Simulation summary

r2SCAN+rVV10 predicts that the band of the bend of OH bonded to Si (mixed with the C-C stretch of CH3 bonded to C; rock of CH3 bonded to C; 2 modes per cell) at the reacting site after the step O-SiMe3* + AlMe2(OiPr) → O-AlMe(OiPr)* + SiMe4 (earlier: SiMe3(NMe2) binds at O-H and loses NMe2 as HNMe2) on SiO2(101) (α-cristobalite, 4.9 single silanols/nm²) (lateral cell size 1.6 nm²) (remark: such values missed their lab check in r2SCAN+rVV10; the product may have lower forms) has an intensity-weighted band center in the harmonic approximation of 1155 cm-1 and a ν̃_harm with H replaced by ²H of 880 cm-1.

r2SCAN+rVV10 gives the band of the antisymmetric C-H stretch of CH2 bonded to C and three Mo (one mode per cell) at the reacting site before the step Et* → CH2=CH2* + H* (earlier: Et is adsorbed alone) on Mo(110) with no preadsorbed species (lateral cell size 1.1 nm²) (remark: such values missed their lab check in r2SCAN+rVV10) a harmonic wavenumber of 2682 cm-1 and a ν̃_harm with H replaced by ²H of 1983 cm-1.

rev-vdW-DF2 gives the band of the symmetric N-C stretch of CH2 bonded to C and N (mixed with the C-C stretch of CH3 bonded to C; rock of CH3 bonded to C; the higher in wavenumber of 2 such; one mode per cell) at the reacting site before the step O-H* + O-SiH2(NEt2)* → (O)2SiH2* + HNEt2 (earlier: SiH2(NEt2)2 binds at O-H and loses NEt2 as HNEt2) on amorphous InGaZnO4 with 6.9 OH/nm² (lateral cell size 1.2 nm²) (remark: such values missed their lab check in r2SCAN+rVV10; one small patch, and a learned potential made the glass) a harmonic wavenumber of 1011 cm-1.

GGA-PBEsol predicts that the band of the symmetric N-H stretch of hydrogen-bonded NH2 bonded to Si (one mode per cell) at the reacting site after the step N-H* + SiMe3(NMe2) → N-SiMe3* + HNMe2 on β-Si3N4(10-10) with 4.5 NH2 and 4.5 NH per nm² (1.3 nm² cell) (remark: such values missed their lab check in r2SCAN+rVV10; the product may have lower forms) has a harmonic wavenumber of 3275 cm-1.

r2SCAN+rVV10 gives the band of the O-H stretch of hydrogen-bonded OH bonded to two Hf (2 modes per cell) at the reacting site before the step O-H* + MoF6 → O-MoF5* + HF on hydroxylated m-HfO2(-111) with 2.3 terminal and 2.3 bridging OH groups per nm² (lateral cell size 1.3 nm²) (remark: such values missed their lab check in r2SCAN+rVV10; other bonds also changed, which the equation doesn't show) an intensity-weighted band center in the harmonic approximation of 3113 cm-1 and a ν̃_harm with H replaced by ²H of 2271 cm-1.

r2SCAN+rVV10 predicts that the band of the Hf-O stretch of O bonded to Al and Hf (mixed with the antisymmetric Al-O stretch of O bonded to three Al and Hf; Al-O stretch of O bonded to three Al and Hf; one mode per cell) at the reacting site after the step HfCl3* → HfCl2* + Cl* (earlier: HfCl4 dissociates at its bond to Cl) on adsorbate-free α-Al2O3(0001) (lateral cell size 1.4 nm²) (remark: such values missed their lab check in r2SCAN+rVV10; other bonds also changed, which the equation doesn't show; the product may have lower forms; less sure, as it couples to atoms that were held) has a harmonic wavenumber of 676 cm-1.

r2SCAN+rVV10 predicts that the band of the C-H stretch of CH3 bonded to N (the highest in wavenumber of 6 such; one mode per cell) at the reacting site after the step Hf(NMe2)4 → Hf(NMe2)3* + NMe2* on AlN(10-10), clean surface (lateral cell size 0.9 nm²) (remark: the product may have lower forms) has a harmonic wavenumber of 3206 cm-1, an anharmonic vibrational frequency in the Morse approximation of 3074 cm-1 and a ν̃_harm with H replaced by ²H of 2365 cm-1.